First-principles data

formula	system	functional	remark	infrared intensity (per cell, field normal to the surface) [km/mol]
OH-terminated α-cristobalite SiO$_2$(101) with 4.9 single Si-OH groups per nm²	band of the rock of CH3 bonded to N (the 2nd highest in wavenumber of 3 such; 2 modes per cell) at the reacting site before the step O-Hf(C5H5)(NMe2)2* → O-HfH(C5H5)(NMe2)* + MeN=CH2 (earlier: HfCp(NMe2)3 binds at O-H and loses NMe2 as HNMe2), 1.6 nm² cell	r2SCAN+rVV10	not checked against measurements	21
(2×1)-reconstructed Si(100) surface with each dimer capped by one NH$_2$ and one H and all NH$_2$ on the same side of the row	band of the rock of NH2 bonded to Si (4 modes per cell) at the reacting site before the step N-H* + HfCl4 → N-HfCl3* + HCl, 1.2 nm² cell	DFT-PBEsol	not checked against measurements	0.4